Simulation summary

Task: estimate the GGA-PBE result for orthorhombic CaO4Ti2 (Cmcm) (+1.6% axial strain along [010] at fixed cross-section).
Answer: density of states within about 0.4 eV of the Fermi level 0.425 states/eV per atom, energy relative to the unstrained cell 2.419 meV/atom and uniaxial stress, positive in tension 4.561 GPa

Task: estimate the GGA-PBEsol result for hexagonal SnTi (P-6m2).
Answer: density of states within about 0.4 eV of the Fermi level 1.335 states/eV per atom

Q: What does PBE+D3(BJ) give for orthorhombic NbSe8W3 (Pmm2) (uniaxial strain ε = +3.6% along [100])?
A: The density of states within about 0.4 eV of the Fermi level is 0.260 states/eV per atom, the energy relative to the unstrained cell is 12.81 meV/atom and the uniaxial stress, positive in tension is 5.525 GPa.

Task: estimate the PW91 result for hexagonal N2TaV (P-6).
Answer: density of states within about 0.4 eV of the Fermi level 0.247 states/eV per atom

Task: estimate the GGA-PBEsol result for RhPtO4 (Pmmm) (+2.4% biaxial strain in the (001) plane).
Answer: density of states within about 0.4 eV of the Fermi level 0.637 states/eV per atom

Q: What does GGA-PBEsol give for TaNb3O8 (Cmmm) (+3.6% shear strain between [010] and [100]) (remark: doubtful: this method may have relaxed the cell to another structure than the given one)?
A: The density of states within about 0.4 eV of the Fermi level is 0.461 states/eV per atom.

Task: estimate the SCAN result for trigonal Hf3Se6Sn2Te4 (P3m1).
Answer: density of states within about 0.4 eV of the Fermi level 0.266 states/eV per atom

Task: estimate the GGA-PBE result for monoclinic C3Nb2Ta (C2/m) (ordered Immm structure).
Answer: density of states within about 0.4 eV of the Fermi level 0.355 states/eV per atom